Calculated properties

DFT (LDA) predicts that the (010) TiMn2Pt3 surface (space group Cmmm, #65) (thickness t = 5.9 Å) (remark: not the ground state) has a degree of spin polarisation around EF of -49.41 % and a highest spin magnetic moment among all atomic sites of 4.281 Bohr magnetons.

DFT (r2SCAN) predicts that the (100) YCo2P2 surface (space group P4/nmm, #129) (thickness t = 3.9 Å) (remark: doubtful) has a degree of spin polarisation around EF of -4.80 %.

DFT (r2SCAN) predicts that Co_i^× in LaCoNi (space group P-6m2, #187) (supercell size: 24 atoms) has a degree of spin polarisation around EF of -36.37 %, a net spin magnetisation per cell of 12.5 Bohr magnetons and a highest spin magnetic moment among all atomic sites of 1.627 Bohr magnetons.

r2SCAN+rVV10 gives Ti_Sr in SrCu2O3 (space group Cmmm, #65) (substituted fraction x = 1/6) a degree of spin polarisation around EF of -38.25 % and a highest spin magnetic moment among all atomic sites of 0.577 Bohr magnetons.

BEEF-vdW predicts that a thin (010)-oriented layer of FePd5 (around 11 angstroms thick, outermost palladium swapped out for platinum) has a degree of spin polarisation around EF of -32.90 % and a highest spin magnetic moment among all atomic sites of 3.263 Bohr magnetons.

DFT (r2SCAN) predicts that Fe_Cu in Pt7Cu (space group Fm-3m, #225) (substituted fraction x = 1/4) has a degree of spin polarisation around EF of -5.88 % and a highest spin magnetic moment among all atomic sites of 3.664 Bohr magnetons.

r2SCAN+rVV10 predicts that Ba2Cu2CoO2S2 (space group I4/mmm, #139) (remark: doubtful) has a degree of spin polarisation around EF of -68.76 %.

HISS predicts that the (10-10) CoIn surface (space group P6/mmm, #191) (thickness t = 10.4 Å) (remark: doubtful) has a degree of spin polarisation around EF of 7.49 %.

r2SCAN+D3(BJ)-ATM gives Nb2WVS8 (space group Pmm2, #25) (remark: doubtful) a degree of spin polarisation around EF of -26.83 %.

rMS-RPBEl gives the (110) ScFeAl2 surface (space group P4/mmm, #123) (thickness t = 4.1 Å) (remark: doubtful) a degree of spin polarisation around EF of -24.63 %.

DFT (r2SCAN) predicts that Ca_Mg in MgFeBi2O6 (space group R3, #146) (substituted fraction x = 1/4) (remark: doubtful) has a degree of spin polarisation around EF of 91.67 %, a net spin magnetisation per cell of 16 Bohr magnetons and a highest spin magnetic moment among all atomic sites of 3.455 Bohr magnetons.

DFT-PBEsol gives the (100) NiFe surface (space group P4/nmm, #129) (thickness t = 3.7 Å) (remark: doubtful) a degree of spin polarisation around EF of -71.16 %.

DFT-PBEsol predicts that a neutral Co vacancy in MnCo2Si (space group P4/mmm) (32-atom cell) (remark: doubtful: the average over energy may be far from the value at the Fermi level itself, and can even change the other way) has a degree of spin polarisation around EF of 58.02 %.

DFT (r2SCAN) gives the (110) ScMnRh2 surface (space group Fm-3m, #225) (thickness t = 4.4 Å) (remark: doubtful) a degree of spin polarisation around EF of 25.58 %.

DFT-PBEsol predicts that the (001) WV2O6 surface (space group P42/mnm, #136) (thickness t = 17.2 Å) (remark: doubtful: the cells may differ in a second way, such as a distortion that only some of them made, so their differences needn't come from the stated change) has a degree of spin polarisation around EF of 37.67 %.

DFT-PBEsol gives Va_Pd^× (site 3 of 4) in Nb2VPd9 (space group P4/mmm, #123) (supercell size: 24 atoms) a degree of spin polarisation around EF of 47.13 %, a net spin magnetisation per cell of 6.264 Bohr magnetons and a highest spin magnetic moment among all atomic sites of 2.155 Bohr magnetons.

DFT-PBEsol predicts that Co_Y^× (next to 8 Ni) in Y3CoNi2 (space group P4/mmm, #123) (supercell size: 24 atoms) (remark: doubtful) has a degree of spin polarisation around EF of -0.79 %, a net spin magnetisation per cell of 1.655 Bohr magnetons and a highest spin magnetic moment among all atomic sites of 0.645 Bohr magnetons.

DFT-PBEsol predicts that a thin (100)-oriented layer of LaSnO (~10 Å thick, indexed on the ordered crystal's axes, outermost La replaced by Gd) has a degree of spin polarisation around EF of -6.80 % and a highest spin magnetic moment among all atomic sites of 6.763 Bohr magnetons.

r2SCAN+rVV10 gives Co_In^× in InCoF6 (space group R-3, #148) (supercell size: 32 atoms) (remark: doubtful: the cell's symmetry or starting geometry may have kept it from a lower structure) a degree of spin polarisation around EF of -97.28 %.

DFT (r2SCAN) predicts that the (001) CrCu8 surface (space group I4/mmm, #139) (thickness t = 3.6 Å) (remark: doubtful) has a degree of spin polarisation around EF of -42.81 %.

DFT (r2SCAN) predicts that Ni9In2Sn (space group P4/mmm) has a degree of spin polarisation around EF of -45.12 % and a highest spin magnetic moment among all atomic sites of 0.368 Bohr magnetons.

DFT (r2SCAN) predicts that the (100) MnGaGe surface (space group I4/mmm, #139) (thickness t = 7.8 Å) (remark: doubtful) has a degree of spin polarisation around EF of -24.32 %.

r2SCAN+rVV10 predicts that the (001) FeZn2 surface (space group Cmcm, #63) (thickness t = 6.3 Å) (remark: doubtful) has a degree of spin polarisation around EF of -53.49 %.

DFT (r2SCAN) predicts that DyTl3 (space group Pm-3m, #221) (remark: doubtful) has a degree of spin polarisation around EF of -71.68 %.